DFT results

[r²SCAN+rVV10, by a search for non-collinear orders] Cr6SbSe5 [P-62m]: net magnetic moment (non-collinear calculation) = 23.00 μB per formula unit
[HSE06 fit to orders, Monte Carlo] CaMnO3 [Pnma], transition: Néel: T_N from exchange constants fitted to HSE06 energies of spin configurations = 65 K [observed: Néel temperature 123 K (perovskite)]
[DFT-r2SCAN] Sc2W3N6 [P63/mmc]: magnetic moment = 0.00 Bohr magnetons per atom
[r²SCAN+rVV10] Rh2OS2 [P3221]: crystal density = 6.92 g cm⁻³, ΔE vs. competing phases = 9 meV per atom, energy of cohesion = 4.88 eV atom⁻¹